a shorted capacitor of polar (Pca21) Hf0.5Zr0.5O2 (001) between Ti-ended TiN(111) electrodes, 8 cation planes thick, ordered alloy, rock-salt TiN strained to fit the film, abrupt single-domain model, polarization counted from cubic fluorite, with Sc in place of all the outermost cations and 1/2 O removed for each outermost cation at its top interface, polarized away from the top interface, planes counted from the interface that the polarization points away from | r2SCAN+rVV10 (remark: not checked against measurements; the film became distorted at an interface) | layer-resolved density of states at E_F for cation layer 1 0.061 per eV per cation | layer-resolved density of states at E_F for cation layer 2 0.0030 per eV per cation | layer-resolved density of states at E_F for cation layer 3 0.00029 per eV per cation | layer-resolved density of states at E_F for cation layer 4 5.2e-05 per eV per cation | layer-resolved density of states at E_F for cation layer 5 0.00035 per eV per cation | layer-resolved density of states at E_F for cation layer 6 0.0064 per eV per cation
slab of hexagonal wurtzite Zn0.67Mg0.33O(0001) in contact on both sides with the B-terminated surface of short-circuited TiB2(0001) electrodes, 8 cation planes thick, ordered alloy with zigzag chains of the rarer cation, AlB2-type TiB2 strained to fit the film, abrupt single-domain model, planes counted from the interface that the polarization points away from | r2SCAN+rVV10 (remark: not checked against measurements; the electrode is strained by up to 7.3%; an electrode reconstructed) | layer-resolved density of states at E_F for cation layer 1 0.013 per eV per cation | layer-resolved density of states at E_F for cation layer 2 0.0025 per eV per cation | layer-resolved density of states at E_F for cation layer 3 0.0010 per eV per cation | layer-resolved density of states at E_F for cation layer 4 0.00034 per eV per cation | layer-resolved density of states at E_F for cation layer 5 0.00015 per eV per cation | layer-resolved density of states at E_F for cation layer 6 0.00076 per eV per cation
shorted thin-film capacitor of wurtzite-structured Ga0.67Sc0.33N(0001) with N-terminated ZrN(111) as top and bottom electrodes, 8 cation planes thick, ordered alloy with zigzag chains of the rarer cation, rock-salt ZrN strained to fit the film, abrupt single-domain model, planes counted from the interface that the polarization points away from | r2SCAN+rVV10 (remark: not checked against measurements; an electrode reconstructed) | layer-resolved density of states at E_F for cation layer 1 4.6e-05 per eV per cation | layer-resolved density of states at E_F for cation layer 2 1.3e-05 per eV per cation | layer-resolved density of states at E_F for cation layer 3 4e-06 per eV per cation | layer-resolved density of states at E_F for cation layer 4 4.8e-06 per eV per cation | layer-resolved density of states at E_F for cation layer 5 1.8e-05 per eV per cation | layer-resolved density of states at E_F for cation layer 6 0.00014 per eV per cation
a shorted capacitor of polar (Pca21) ZrO2 (111) between Re(0001) electrodes, 6 cation planes thick, hcp Re strained to fit the film, abrupt single-domain model, polarization counted from cubic fluorite, planes counted from the interface that the polarization points away from | r2SCAN+rVV10 (remark: not checked against measurements) | layer-resolved density of states at E_F for cation layer 1 0.046 per eV per cation | layer-resolved density of states at E_F for cation layer 2 0.0025 per eV per cation | layer-resolved density of states at E_F for cation layer 3 0.00016 per eV per cation | layer-resolved density of states at E_F for cation layer 4 0.00033 per eV per cation | layer-resolved density of states at E_F for cation layer 5 0.0069 per eV per cation | layer-resolved density of states at E_F for cation layer 6 0.10 per eV per cation
short-circuited capacitor of (001)-oriented monoclinic HfO2 (space group P21/c) with (0001)-oriented ruthenium electrodes, 8 cation planes thick, clamped to the polar phase's lattice, twofold axis a along the polar phase's long axis, hcp Ru strained to fit the film, abrupt single-domain model, planes counted from an interface, mean of both sides | r2SCAN+rVV10 (remark: not checked against measurements; the electrode is strained by up to 6.4%) | layer-resolved density of states at E_F for cation layer 1 0.11 per eV per cation | layer-resolved density of states at E_F for cation layer 2 0.0039 per eV per cation | layer-resolved density of states at E_F for cation layer 3 0.00025 per eV per cation | layer-resolved density of states at E_F for cation layer 4 1.5e-05 per eV per cation
wurtzite-phase Al0.67Sc0.33N(0001) layer between two molybdenum (110) contacts held at the same potential, 8 cation planes thick, ordered alloy with zigzag chains of the rarer cation, bcc Mo strained to fit the film, abrupt single-domain model, with Al in place of all the outermost cations at its top interface, polarized away from the top interface, planes counted from the interface that the polarization points away from | r2SCAN+rVV10 (remark: not checked against measurements) | layer-resolved density of states at E_F for cation layer 1 0.012 per eV per cation | layer-resolved density of states at E_F for cation layer 2 0.0038 per eV per cation | layer-resolved density of states at E_F for cation layer 3 0.00038 per eV per cation | layer-resolved density of states at E_F for cation layer 4 7.5e-05 per eV per cation | layer-resolved density of states at E_F for cation layer 5 0.00026 per eV per cation | layer-resolved density of states at E_F for cation layer 6 0.0013 per eV per cation
a shorted capacitor of tetragonal (P4mm) PbZr0.5Ti0.5O3 (001) between Cr(001) electrodes, 17 cation planes thick, ending in PbO, ordered alloy, bcc Cr strained to fit the film, abrupt single-domain model, planes counted from the interface that the polarization points away from | r2SCAN+rVV10 (remark: not checked against measurements) | layer-resolved density of states at E_F for cation layer 1 0.22 per eV per cation | layer-resolved density of states at E_F for cation layer 2 0.074 per eV per cation | layer-resolved density of states at E_F for cation layer 3 0.024 per eV per cation | layer-resolved density of states at E_F for cation layer 4 0.0054 per eV per cation | layer-resolved density of states at E_F for cation layer 5 0.0031 per eV per cation | layer-resolved density of states at E_F for cation layer 6 0.00047 per eV per cation
short-circuited W(110)/HfO2(001)/W(110) capacitor with a polar Pca2_1 film, 8 cation planes thick, bcc W strained to fit the film, abrupt single-domain model, polarization counted from cubic fluorite, with 1/2 H added for each outermost cation at its top interface, polarized toward the top interface, planes counted from the interface that the polarization points away from | r2SCAN+rVV10 (remark: not checked against measurements) | layer-resolved density of states at E_F for cation layer 1 0.097 per eV per cation | layer-resolved density of states at E_F for cation layer 2 0.0050 per eV per cation | layer-resolved density of states at E_F for cation layer 3 0.00025 per eV per cation | layer-resolved density of states at E_F for cation layer 4 1.9e-05 per eV per cation | layer-resolved density of states at E_F for cation layer 5 4.6e-05 per eV per cation | layer-resolved density of states at E_F for cation layer 6 0.00049 per eV per cation